With DFT-LDA, we obtain for ordered Ge0.375Si0.625 [Cm] (remark: without LO-TO splitting) a highest zone-center phonon frequency of 489 cm⁻¹.
With SevenNet-l3i5 (machine-learned potential), we obtain for Ta3NbO10 [Pm] (-1.2% biaxial strain in the (010) plane) a volume of 14 Å³ per atom.
With MS2, we obtain for ordered Sn0.25Si0.25Ge0.5O2 [P-1] ((001)-plane biaxial strain: +1%) a theoretical band gap of 2.1 eV.
Calculations on fluorite-type CoSi2 [Fm-3m] (at a pressure of 4.5 GPa) with GGA-PBEsol yield a density of states within about 0.2 eV of the Fermi level of 0.330 states/eV per atom and a mean Fermi velocity of 7.679 10⁵ m/s.
With GGA-PBE, we obtain for a two-dimensional crystal of BN a lattice constant a of 2.510 Å, a mean distance to the nearest neighbour of 1.449 Å and a height between the outermost atoms of 0.000 Å.
Calculations on zincblende BP ((111)-plane biaxial strain: -4.5%) with GGA-PBEsol yield a static dielectric constant of 10. Measurements on unstrained BP (cubic, F-43m) find a static permittivity of 11 (298 K).
With GGA-PBEsol, we obtain for ordered MgSn0.5Ge0.5O3 [R3] (ε_[1-100] = -0.8%, uniaxial) a mean electron effective mass of 0.31 electron masses.
Calculations on LiMnAsO4 [I-4] (ε_[001] = +0.8%, uniaxial) with GGA-PBE yield a largest spin moment on one atom of 4.423 μB, an energy relative to the unstrained cell of 0.048 meV/atom and a uniaxial stress, positive in tension of 0.191 GPa.